Mg3Cd2ZnO6 in P3m1, trigonal was studied in HSE06, where its calculated band-gap energy equals 1.51 eV.
Within HSE06, CaC4O4 in I4_1/amd, tetragonal is found to have a calculated band-gap energy of 5.51 eV.
Within PBEsol, Ta4RuCo7 in P2/m, monoclinic (-1.2% biaxial strain in the (001) plane) is found to have a calculated band-gap energy of 0.00 eV.
CsMnC3N3 in Fm-3m, cubic was studied in r2SCAN, where its calculated band-gap energy equals 0.00 eV.
Within r2SCAN, Ru4CoAu4 in I4/mmm, tetragonal (-2.4% biaxial strain in the (100) plane) is found to have a calculated band-gap energy of 0.00 eV.
Within evGW@r2SCAN, C4H11NO2Te in Pmn2_1, orthorhombic is found to have a calculated band-gap energy of 6.46 eV.
Within DD-r2SCANH, Cu4Al2InBS8 in C2 is found to have a calculated band-gap energy of 2.75 eV.
Within GLLB-SC, C4H6I2N2Zn in Cmcm, orthorhombic (at 8 GPa) is found to have a calculated band-gap energy of 4.45 eV.